First-principles data

Formula  Case  Functional  Remark  Lower bound on log10(r_uptake on Ru(0001) / r_uptake on SiO2) at 250 °C  Lower bound on log10(r_uptake on Ru(0001) / r_uptake on SiO2) at 350 °C  Upper bound of log_10(r_Ru(0001)/r_SiO2), r = uptake rate, at 250 °C  Upper bound of log_10(r_Ru(0001)/r_SiO2), r = uptake rate, at 350 °C
clean (0001) surface of ruthenium in comparison with amorphous SiO2 bearing 4.1 OH per square nanometer  initial uptake of tricarbonyl(trimethylenemethane)ruthenium after the inhibitor iodoethane (100 Pa; a layer with a one-molecule gap in each cell wherever it stays), gas-phase precursor at a pressure of 10 Pa  transition-state theory on r2SCAN+rVV10 (no better than guessing on published processes)  this method missed its lab check on sticking probabilities; first steps on ideal surfaces, not a film's selectivity; one patch of a glass that a learned potential made; the limits are for a further step that takes 1 s or no time; the reference surface relaxed to a lower form; the slab has a lower form; this approach missed its lab check on selectivity; uptake on Ru(0001) may be too high  7.3  7.0  8.8  10.3